formula & symmetry & case & method & remark & result & experiment \\
\hline
Hf2TiVO8 & Pmm2 & +0.8% uniaxial strain along [010] & GGA-PBEsol & - & density of states within about 0.4 eV of the Fermi level 0.249 states/eV per atom; spin polarisation near the Fermi level 82.04 %; largest spin moment on one atom 0.906 μB; energy relative to the unstrained cell 0.560 meV/atom; uniaxial stress, positive in tension 1.905 GPa & - \\
LaIr2SnSi & I4mm & - & GGA-PBEsol & - & lowest optical phonon at the zone centre (negative if imaginary) 106.6 cm⁻¹ & - \\
VPb2 & P6222 & - & HSE & not the ground state & energy of formation 0.2 eV/atom & - \\
RbAuF6 & R-3 & - & PBEsol+D3(BJ) & - & energy of formation -1.5 eV/atom & - \\
ZrRuFeSn & P-43m & - & HSE & doubtful: it includes the strain energy of another functional's geometry & energy relative to the F-43m order 4.150 meV/atom & - \\
Pb2H3Cl & P-3m1 & on the lattice of Pb2H3Br & HSE & - & calculated band gap 0.6 eV & - \\
In2Al2PAs3 & Cmm2 & (001)-plane biaxial strain: -1.5% & PBEsol+D3(BJ) & - & energy relative to the unstrained cell 3.426 meV/atom; mean in-plane stress, positive in tension -1.483 GPa & - \\
Pd3S & Cmcm & (010)-plane biaxial strain: +1% & r²SCAN & - & density of states within about 0.2 eV of the Fermi level 0.361 states/eV per atom; energy relative to the unstrained cell 1.623 meV/atom; mean in-plane stress, positive in tension 1.560 GPa & - \\
NbAuIn & P63/mmc & on the lattice of NbAuAl & AM05 & - & density of states within about 0.2 eV of the Fermi level 0.700 states/eV per atom & - \\
C24H12Br6 & P-1 & - & HSE06+D3(BJ) & - & calculated smallest direct gap 1.923 eV & - \\
Co3Cu2Al & C2/m & - & SevenNet-0 (machine-learned potential) & - & lowest optical phonon at the zone centre (negative if imaginary) 106.5 cm⁻¹ & - \\
NpMn2Ge2 & I4/mmm & - & HSE & not the ground state & density of states within about 0.2 eV of the Fermi level 0.274 states/eV per atom; spin polarisation near the Fermi level -22.65 %; largest spin moment on one atom 4.087 μB & - \\
Zr4ZnSnC2 & P-6m2 & - & PET-OMat-S (machine-learned potential) & - & bulk modulus 110 GPa & - \\
Pt3Cu2 & R-3m & - & r²SCAN+SOC & - & density of states within about 0.2 eV of the Fermi level 0.730 states/eV per atom & - \\
CdGa2AsPO7 & R3 & - & AM05 & doubtful: it includes the strain energy of another functional's geometry & energy of formation -1.4 eV/atom & - \\
Li2PdBr6 & R-3 & - & LDA & - & lowest optical phonon at the zone centre (negative if imaginary) 59.10 cm⁻¹ & - \\
PtPd3Ni4 & I4/mmm & - & optB88-vdW & - & net moment 0.5 μB/atom & - \\
BiN2F5 & Immm & - & evGW@r²SCAN & - & calculated band gap 7.9 eV & - \\
cubic BaTiO3 & Pm-3m & -2.4% biaxial strain in the (001) plane & r²SCAN & - & mean electron mass 0.63 m_e & unstrained BaTiO3 (phase not stated): electron mass 10 m_e (smallest effective mass, slightly oxygen-deficient) \\
Mg2PbHg2Te5 & R3m & - & GGA-PBEsol & - & calculated smallest direct gap 0.162 eV & - \\
BaSiO3 & P212121 & pressurized to 6 GPa & LDA & - & calculated band gap 5.0 eV & - \\
IrPt4Al5 & P4/mmm & - & PET-OMat-S (machine-learned potential) & - & volume 15 Å³/atom & - \\
NbSi2C3 & P3m1 & pressurized to 3 GPa & r²SCAN & - & volume 11 Å³/atom & - \\
Mn3Co4Ge & P4/mmm & - & SOGGA & - & energy of formation -0.1 eV/atom & - \\
Fe4Ni2GaPb & P-4m2 & - & MS-B86bl & doubtful: it includes the strain energy of another functional's geometry & energy of formation 0.0 eV/atom & - \\
UAg2Si2 & I4/mmm & - & MACE-MPA-0 (machine-learned potential) & - & elastic Debye temperature 290.1 K & - \\
LaNi & Cmcm & - & PBEsol+DMFT & - & largest lasting moment of a d shell in the paramagnet 0.038 μB; largest instantaneous moment of a d shell 1.008 μB; mass enhancement of the quasiparticles 1.131 & - \\
Ge2H12B2N2 & P21/c & pressurized to 3 GPa & rVV10 & - & volume 8 Å³/atom & - \\
Fe3Ni7 & C2/m & - & PET-OMat-S (machine-learned potential) & - & bulk modulus 169 GPa & - \\
TiFe2Al & P4/mmm & (100)-plane biaxial strain: -0.75% & r²SCAN & - & lowest optical phonon at the zone centre (negative if imaginary) 201.4 cm⁻¹ & - \\
ordered IrGe0.5Si0.5 & P4/nmm & - & mBEEF & - & volume 14 Å³/atom & - \\
TaVGe & I4/mmm & - & WC & - & density of states within about 0.2 eV of the Fermi level 0.601 states/eV per atom & - \\